[DFT-PBEsol] HfMn2Ni9 [I4/mmm], I4/mmm order with 56% unlike pairs: density of states N(E) averaged over approximately EF ± 0.4 eV = 0.976 states/eV per atom, spin polarisation of the electronic states near the Fermi level = 15.66 %, maximum local spin moment = 3.153 Bohr magnetons, energy relative to the P4/mmm ordering = 4.672 meV atom⁻¹
[DFT (r2SCAN)] Ti4RuFe3 [I4/mmm], at 6 GPa (remark: doubtful: the average over energy may be far from the value at the Fermi level itself, and can even change the other way): density of states N(E) averaged over approximately EF ± 0.4 eV = 0.298 states/eV per atom
[DFT (r2SCAN)] Cu2ZnPbTe4 [Aem2], on the lattice of Cu2ZnGeTe4: density of states N(E) averaged over approximately EF ± 0.4 eV = 0.382 states/eV per atom
[MS1] ZrPt2Sn [P42/mmc]: density of states N(E) averaged over approximately EF ± 0.4 eV = 0.556 states/eV per atom